compound  space group  theory  distance to the next valence band [eV]
KAgCeBr6  P-31c, trigonal  r2SCAN+rVV10  0.00
Tl2ZrI2Cl4  C2/m, monoclinic  r2SCAN+rVV10  0.09
ordered Ga0.25Al1.75O3  R-3, rhombohedral  DFT-r2SCAN  0.00
Cs2AgAcCl6  Fm-3m, cubic  r2SCAN+rVV10  0.00
BaCaBiI  R-3m, rhombohedral  r2SCAN+rVV10  0.00
Ba2PoO4  I4/mmm, tetragonal  DFT-r2SCAN  2.48
Pb3Se2Br2  C2/m, monoclinic  r2SCAN+rVV10  0.66
KAgHfSeS2  P21/m, monoclinic  DFT-r2SCAN  0.62
Sr2Zn2Sb3  C2/m  r2SCAN+rVV10  0.33
Cu2MgTiS4  I-42m, tetragonal  DFT-r2SCAN  0.00
Na3RhCl6  P-31c  DFT-r2SCAN  0.00
BaLaAuTeSe2  Cmcm, orthorhombic  r2SCAN+rVV10  0.08
Sn2IF3  Cmcm  DFT-r2SCAN  0.23
CdBe4Te5  I-4m2  r2SCAN+rVV10  0.00
AuSbS3  P21/c  r2SCAN+rVV10  0.01
Sr2CaSnTe4  P2/m, monoclinic  r2SCAN+rVV10  0.57